Calculated properties

| Formula | Symmetry | Case | Functional | Result |
|---|---|---|---|---|
| BaSrPdAg | Amm2 | - | LDA | density of states within about 0.2 eV of the Fermi energy 0.511 states/eV per atom; mean Fermi velocity ⟨vF⟩ 4.942 10⁵ m/s |
| Pb6Se2S3 | C2 | - | PBEsol | Γ-point frequency of the computational cell's topmost phonon branch 207.3 cm⁻¹; excess enthalpy over a mechanical mixture of C2/m Pb6S5 and C2/m Pb6Se5 6.028 meV atom⁻¹ |
| ZrGeO4 | I41/amd | +1% biaxial strain in the (001) plane, other dimensions held | LDA | calculated Eg 4.22 eV |
| ZrGe5Ta2C2 | I4/mmm | - | r2SCAN+SOC | cell volume per atom 15.8 A^3/atom |